With HSE06+D3, we obtain for Mg3NiO4 (space group Pm-3m, #221) a net spin moment of 0.00 μB per atom.
With PBE, we obtain for CsInS2 (space group I4/mcm) a calculated E_gap of 2.15 eV.
Calculations on LiBiTe2 (space group P3m1) with rev-vdW-DF2 yield a net spin moment of 0.00 μB per atom.
Calculations on Ba4Co3O9 (space group Cm, #8) with r2SCAN+U yield a mass per unit volume of 6.30 g/cc.
With PBE, we obtain for LiScI4 (space group C2, #5) a mass per unit volume of 2.27 g/cc, a formation energy ΔE_cp relative to the most competing phases of 74 meV atom⁻¹ and a cohesive energy (E_coh) of 3.02 eV/atom.
With r²SCAN, we obtain for CsAgCoF5 (space group C2/c, #15) a formation energy per atom of -2.20 eV/atom.
With HSE06, we obtain for NaLiF2 (space group R-3m, #166) a calculated E_gap of 9.62 eV.
With HSE06, we obtain for RbCu3O4 (space group P4/mmm) a calculated E_gap of 2.28 eV.
Calculations on Cs2P4O11 (space group C2, #5) with r²SCAN yield a mass per unit volume of 2.91 g/cc, a formation energy ΔE_cp relative to the most competing phases of 18 meV atom⁻¹ and a cohesive energy (E_coh) of 5.02 eV/atom.
Calculations on Tm(OH)2Cl (space group P21/m, #11) with PBE yield a formation energy per atom of -2.11 eV/atom.
Calculations on Ca3Cd4Si2 (space group Cm, #8) with r²SCAN yield a mean atomic volume of 23.6 Å³/atom.
Calculations on MnHf2O5 (space group Cmcm, #63) with PBE yield a mass per unit volume of 7.30 g/cc, a formation energy ΔE_cp relative to the most competing phases of 53 meV atom⁻¹ and a cohesive energy (E_coh) of 6.94 eV/atom.